Task: estimate the r2SCAN with spin–orbit coupling result for monoclinic Ba3Ge2N2 [No. 11] (remark: The undoped crystal's own electrons and holes change the coefficient by 10 μV/K or more up to 10²¹ per cm³ at 300 K, up to 10²¹ at 600 K and up to 10²¹ at 900 K, and the second set's often at heavier doping and lower temperature too. Those values, of which some even have their sign reversed, hang on the overlap, and on giving electrons and holes the same relaxation time. r2SCAN can close a real gap. HSE06 gives these bands no gap).
Answer: undoped Seebeck coefficient (third, 300 K) -2 μV/K, undoped Seebeck coefficient (third, 600 K) -5 μV/K and undoped Seebeck coefficient (third, 900 K) -9 μV/K

Q: What does HSE06 with spin–orbit coupling give for electrons in marcasite iron(II) disulfide?
A: The Seebeck coefficient at 600 K (doping 1e+18 per cm³) is -631 μV/K, the Seebeck coefficient at 600 K (doping 1e+19 per cm³) is -433 μV/K, the Seebeck coefficient at 600 K (doping 1e+20 per cm³) is -243 μV/K and the Seebeck coefficient at 600 K (doping 1e+21 per cm³) is -109 μV/K.

Q: What does r2SCAN+U+rVV10 give for monoclinic CsTi2Cl7 [No. 11]?
A: The rms displacement at 298 K (Cl, a) is 0.152 Å, the rms displacement at 298 K (Cl, b) is 0.141 Å and the rms displacement at 298 K (Cl, c) is 0.155 Å.

Q: What does r2SCAN with spin–orbit coupling give for holes in orthorhombic auric oxide [No. 43] (remark: The undoped crystal's own electrons and holes change the coefficient by 10 μV/K or more up to 10¹⁸ per cm³ at 900 K, and the second set's often at heavier doping and lower temperature too. Those values hang on the gap, and on giving electrons and holes the same relaxation time. r2SCAN usually makes a gap too narrow. HSE06 gives these bands a gap of 2.47 eV)?
A: The highest power factor over relaxation time (300 K) is 13 ×10¹⁰ W/(m K² s), the highest power factor over relaxation time (600 K) is 21 ×10¹⁰ W/(m K² s) and the highest power factor over relaxation time (900 K) is 23 ×10¹⁰ W/(m K² s).

Task: estimate the r2SCAN result for tetragonal Ta5Ni4P4 [No. 87].
Answer: mean linear thermal expansion (1000 K) 8.5 ppm/K and mean linear thermal expansion (1300 K) 8.5 ppm/K

Task: estimate the r2SCAN+rVV10 and r2SCAN result for triclinic C4H12O14P2Zn [No. 2].
Answer: electron Frohlich coupling 6.59, hole Frohlich coupling 7.85 and mean longitudinal polar phonon 64 meV

Task: estimate the r2SCAN result for orthorhombic BiGaO3 [No. 26] (remark: signs depend on the cell's orientation).
Answer: ions' part of the Pockels coefficient (r51) 12.5 pm/V, ions' part of the Pockels coefficient (r33) 7.55 pm/V, ions' part of the Pockels coefficient (r42) 1.84 pm/V, ions' part of the Pockels coefficient (r23) 1.18 pm/V and ions' part of the Pockels coefficient (r13) 1.74 pm/V

Task: estimate the r2SCAN with spin–orbit coupling result for holes in rhombohedral ZnSnSbAs [No. 160] (remark: The undoped crystal's own electrons and holes change the coefficient by 10 μV/K or more up to 10¹⁹ per cm³ at 300 K, up to 10²⁰ at 600 K and up to 10²⁰ at 900 K, and the second set's often at heavier doping and lower temperature too. Those values, of which some even have their sign reversed, hang on the overlap, and on giving electrons and holes the same relaxation time. r2SCAN can close a real gap. HSE06 gives these bands a gap of 0.24 eV).
Answer: Seebeck coefficient at 300 K (doping 1e+18 per cm³) -31 μV/K, Seebeck coefficient at 300 K (doping 1e+19 per cm³) 73 μV/K and Seebeck coefficient at 300 K (doping 1e+20 per cm³) 74 μV/K